TPSS gives chalcopyrite BeSiN2 in I-42d (-0.75% biaxial strain in the (100) plane) a calculated energy gap of 3.5 eV.

hybrid DFT (HSE06) gives CaYRh4 in F-43m, #216 a calculated energy gap of 0.0 eV.